At the r²SCAN level, ordered RbNa0.5Li0.5ZnO2 (Cm, no. 8) shows a calculated smallest direct gap of 2.256 eV.
At the GGA-PBEsol level, ordered Sn0.2Si0.8C (Imm2, no. 44) (remark: doubtful) shows a ⟨ε_∞⟩ of 7.736, a directionally averaged lattice thermal conductivity κ_L at 300 K of 123.8 W/(m K), an average κ_L at 300 K (isotopically pure) of 145.9 W/(m K) and a long-wavelength refractive index n_∞ averaged over polarisation directions of 2.781.
According to r²SCAN, Zr2Zn3Ge (Pmm2) has an enthalpy of formation of -0.45 eV per atom.
According to GGA-PBEsol, Na3Ba3AsSb2 (P-62m, no. 189) (remark: without LO-TO splitting) has a highest Γ-point phonon frequency of 176 cm-1.
According to LDA (VWN), α-As (-2% uniaxial strain along [11-20]) has a DOS within ~0.2 eV of E_F of 0.123 states/eV per atom.
At the r2SCAN-L level, Ca2ZnNi2 (C2/m) shows a calculated energy gap of 0.00 eV.
According to GGA-PBEsol, BeZnGeSiAs4 (I-4, no. 82) has a second-order elastic constant C13 of 52.16 GPa, a second-order elastic constant C33 of 120.6 GPa, a second-order elastic constant C44 of 60.64 GPa, a Poisson's ratio (Hill) of 0.236, a longitudinal acoustic velocity (polycrystalline average) of 5.371 km s⁻¹ and a S-wave velocity of the polycrystalline material of 3.157 km s⁻¹.
At the r²SCAN level, B2 NiAl (+2% uniaxial strain along [110]) shows a DOS within ~0.2 eV of E_F of 0.412 states/eV per atom, an average electron speed at the Fermi level of 7.045 10⁵ m/s, an E(ε) − E(0) of 3.873 meV/atom and a uniaxial stress (+ tensile, − compressive) of 5.223 GPa.
According to r²SCAN, Na2CdThTe4 (P2/m, no. 10) has a V/N of 32.4 Å³/atom.
According to GGA-PBEsol, ordered HfCuSiAs0.5P0.5 (P4mm, no. 99) has an enthalpy of formation of -0.67 eV per atom.
At the HSE level, ScZrV2P2 (I4mm, no. 107) shows a calculated energy gap of 0.00 eV.
According to r²SCAN, Cu2ZrP2 (P-3m1) has a V/N of 15.4 Å³/atom.
According to GGA-PBEsol, ordered Cs0.25K0.25Rb0.5BrF (Amm2, no. 38) has an enthalpy of formation of -1.88 eV per atom.
At the r2SCAN+rVV10 level, Mn2IrB2 (Cmmm, no. 65) shows an enthalpy of formation of -0.44 eV per atom.
At the GGA-PBEsol level, Mg3Ru (P63/mmc, no. 194) shows an electron-phonon resistivity at 300 K of 30.6 μΩ cm.
According to HSE, SnGeBi2Te5 (R3m, no. 160) (+2.4% uniaxial strain along [1-100]) has a calculated energy gap of 0.31 eV.
At the HSE level, BaAlCuAs2 (I-4m2, no. 119) shows a softest optical mode frequency at q = 0 (negative if unstable) of 61.80 cm-1.
According to HSE, GaAl3BAs5 (R3m, no. 160) (+1.5% biaxial strain in the (0001) plane) has a V/N of 21.6 Å³/atom.
According to r²SCAN, KTaP2 (I-42d, no. 122) has a hole eff. mass (directional harmonic avg.) of 0.613 m0.
At the PET-OMat-S (machine-learned potential) level, TiRh2Ge2 (I4/mmm, no. 139) (+1% biaxial strain in the (001) plane) shows a softest optical mode frequency at q = 0 (negative if unstable) of 40.02 cm-1.
At the SevenNet-l3i5 (machine-learned potential) level, Co3RhSi8 (P422, no. 89) shows a V/N of 12.6 Å³/atom.
According to BLYP, Li2Hg2PSb (R3m) (-1% uniaxial strain along [1-100]) has a DOS within ~0.2 eV of E_F of 0.100 states/eV per atom.
According to GGA-PBEsol, TaZnSi2 (P4/mmm, no. 123) has a V/N of 14.5 Å³/atom.
According to GGA-PBEsol, Hf2PtPd (P4/mmm, no. 123) has a DOS within ~0.2 eV of E_F of 0.863 states/eV per atom, an average electron speed at the Fermi level of 5.515 10⁵ m/s, a direction-averaged Drude plasma frequency of 6.448 eV, a basal-plane Drude plasma energy ħω_p of 6.335 eV, an intraband plasma frequency ω_p (E ∥ c) of 6.668 eV and a ρ_0λ averaged over transport directions of 6.988 10⁻¹⁶ Ω m².
According to r²SCAN, ordered Sn0.25Si0.75 (Pmn21, no. 31) has an enthalpy of formation of 0.11 eV per atom.
At the SOGGA level, ScV3O6 (R3, no. 146) shows a V/N of 10.2 Å³/atom.
At the r²SCAN level, Rh2CuSi (P4/mmm, no. 123) shows a V/N of 12.6 Å³/atom.
At the r²SCAN level, Pb2MgS2Se (I4/mmm, no. 139) shows a V/N of 24.9 Å³/atom.
According to TASK, Sr3PBr3 (Pm-3m, no. 221) has an effective mass of electrons of 0.44 m0.
At the GGA-PBEsol level, Ag2GaBS4 (I-4, no. 82) shows a bulk modulus K of 86 GPa.
At the MACE-MPA-0 (machine-learned potential) level, ordered CuIn0.5Ga0.5 (P4/mmm, no. 123) shows an enthalpy of formation of 0.06 eV per atom.
At the PBEsol+D3 level, AgInGa4S4Se4 (P-42m, no. 111) (remark: doubtful: it includes the strain energy of another functional's geometry) shows an enthalpy of formation of -0.57 eV per atom.